Computed values

With DFT-PBEsol, we obtain for Br3Cl3Cs2Te (Cm) (remark: doubtful: it relaxed to a cell whose proportions differ from the given one's by over 8%) a calculated energy band gap of 2.10 eV. Calculations on RbAgSiF6 (P312) with DFT-PBEsol yield a lowest zone-center optical phonon frequency (negative if imaginary) of 15.83 cm^-1, an orientationally averaged electronic relative permittivity εr,∞ of 2.008, an isotropically averaged refractive index n(λ → ∞) of 1.417 and a Δn (ne − no) of -0.053. With PBEsol+DMFT, we obtain for Ti4Si3GeS4 (I-42m) a largest local d moment surviving at long times in the paramagnet of 0.069 Bohr magnetons, a maximum short-time (τ = 0) d-shell moment of 1.558 Bohr magnetons and an effective mass enhancement of 1.130. With DFT-PBEsol, we obtain for hcp Ru (P63/mmc) (-3% uniaxial strain along [11-20]) a density of states N(E) averaged over approximately EF ± 0.2 eV of 0.777 states/eV per atom, a Fermi velocity averaged over the Fermi surface of 6.719 10⁵ m/s and a uniaxial stress (tension positive) of -19.02 GPa. Calculations on Ca2Si3 (C2/m) with MS-B86bl (remark: doubtful: it includes the strain energy of another functional's geometry) yield a formation energy of -0.02 eV/atom. Calculations on La6N4STe (C2/m) with MACE-MPA-0 (machine-learned potential) yield a bulk modulus B of 87 GPa. Calculations on Pt8W (I4/mmm) with PET-OMat-S (machine-learned potential) yield an isotropic shear modulus μ (Hill approximation) of 78.19 GPa, an E_VRH of 212.6 GPa, an elastic constant C11 of 361.6 GPa, an elastic constant C12 of 174.2 GPa, an elastic constant C13 of 219.0 GPa and an elastic constant C33 of 325.5 GPa. Calculations on AlInN2 (P3m1) (uniaxial [0001] strain of +1.5%, laterally clamped) with PET-MAD-S 1.6 (machine-learned potential) yield an E_strain of 3.228 meV/atom and a uniaxial stress (tension positive) of 5.245 GPa. With PBEsol+SOC, we obtain for Pd5Ti (Cmmm) a density of states N(E) averaged over approximately EF ± 0.2 eV of 0.589 states/eV per atom. Calculations on AsIn4PSb2 (Pmm2) (under 6 GPa pressure) with r²SCANh yield an atomic volume of 28.0 Å^3/atom. Calculations on Cd3Hg2Te5 (R3m) with PET-MAD-S 1.6+D3(BJ) (machine-learned potential) yield an elastic constant C44 of 8.50 GPa, a ν_VRH of 0.386, a polycrystalline longitudinal elastic wave velocity vl of 2.856 km/s, a polycrystalline shear wave velocity of 1.231 km/s and a θD from elastic constants of 127.0 K. Calculations on AuBa2Cu (P63/mmc) (+0.75% [1-100] uniaxial strain) with DFT (LDA) yield a density of states N(E) averaged over approximately EF ± 0.2 eV of 0.532 states/eV per atom, an E_strain of 0.248 meV/atom and a uniaxial stress (tension positive) of 0.334 GPa. With r²SCAN+rVV10, we obtain for Ge2SSeTe2 (Pm) a volumetric mass density of 4.964 g/cm3, a mean distance to the closest neighbouring atom of 2.574 angstrom, a lattice parameter along the a axis of 6.069 angstrom, a lattice parameter b of 3.825 angstrom, a lattice parameter c of 7.732 angstrom and a conventional unit cell angle β of 107.6 degrees. With PET-OMat-S (machine-learned potential), we obtain for MgLaNi2Si2 (P-3m1) an atomic volume of 17.0 Å^3/atom. Calculations on Mo2Ta2W3 (R-3m) with DFT-PBEsol yield a lowest zone-center optical phonon frequency (negative if imaginary) of 140.0 cm^-1, a ρab (phonon-limited, 300 K) of 4.873 μΩ cm, a phonon-limited electrical resistivity ρc at 300 K of 5.739 μΩ cm, an electron-phonon coupling constant λ of 0.201 and an electron MFP at 300 K of 20.42 nm. With DSH, we obtain for Al3InP4 (Amm2) (under 3 GPa pressure) a calculated smallest valence-to-conduction band gap at the same k-point of 2.221 eV. With optB86b-vdW, we obtain for Sr2CrO2Cl2 (I4/mmm) (remark: not the ground state; doubtful) a CBM effective mass of 0.70 m₀. With TPSS, we obtain for MgPb2SSe2 (P3m1) an atomic volume of 25.5 Å^3/atom. With r²SCAN+D3(BJ), we obtain for S3TaTeW (P3m1) (+2% [1-100] uniaxial strain) a calculated energy band gap of 0.00 eV. With DFT-r2SCAN, we obtain for AgBiBr2S (Cmcm) (remark: without LO-TO splitting) an ω_max(Γ) of 275 cm^-1. Calculations on Ba2CI2N2 (C2/m) with DFT-PBEsol yield a lowest zone-center optical phonon frequency (negative if imaginary) of 54.11 cm^-1, an average lattice thermal conductivity at 300 K of 1.040 W/(m K), an average lattice thermal conductivity of the isotopically pure crystal at 300 K of 1.039 W/(m K), an orientationally averaged electronic relative permittivity εr,∞ of 3.941 and an isotropically averaged refractive index n(λ → ∞) of 1.985. With SCAN, we obtain for Cd2Zn4SOTe4 (C2) (remark: doubtful: it includes the strain energy of another functional's geometry) a formation energy of -0.59 eV/atom. Calculations on Mg4Te5Zn (I-4m2) with SCAN+rVV10 yield an orientationally averaged effective hole mass (harmonic average) of 0.437 m₀. Calculations on Cu2GeLa2Zn (P-6m2) with DFT-HSE06 yield a calculated energy band gap of 0.00 eV. With DFT-HSE06, we obtain for Co4Ge4NbTa3 (P-43m) (+0.5% [110] uniaxial strain) a calculated energy band gap of 1.73 eV. Calculations on Ga2Al4N3As3 (P3m1) with vdW-DF2 yield a formation energy of -0.45 eV/atom. With DFT-r2SCAN, we obtain for titanium(IV) phosphide (Pnma) a volumetric mass density of 3.903 g/cm3, a mean distance to the closest neighbouring atom of 2.380 angstrom, a lattice parameter along the a axis of 11.15 angstrom, a lattice parameter b of 3.533 angstrom, a lattice parameter c of 11.56 angstrom and a mean distance between the P site and its first-shell neighbors of 2.458 angstrom. Calculations on Ga5AlPN5 (P3m1) with DFT-PBEsol yield a formation energy of -0.55 eV/atom. With DFT-PBEsol, we obtain for Sc2N (P63mc) (+2.4% biaxial strain in the (11-20) plane) (remark: without LO-TO splitting) an ω_max(Γ) of 468 cm^-1. With DFT-PBEsol, we obtain for SrCu2O3 (Cmmm) a density of states N(E) averaged over approximately EF ± 0.4 eV of 0.300 states/eV per atom. Calculations on K5ClI4 (Immm) with DFT-r2SCAN yield a CBM effective mass of 0.36 m₀. Calculations on Al3CuTi2 (Cmmm) with DFT-PBEsol yield an atomic volume of 14.8 Å^3/atom.